PBE predicts that gamma-molybdenum monocarbide (space group P-6m2, hexagonal) (uniaxial [0001] strain of +1%, laterally clamped) (remark: without LO-TO splitting) has a highest optical phonon frequency at Γ of 579 cm^-1.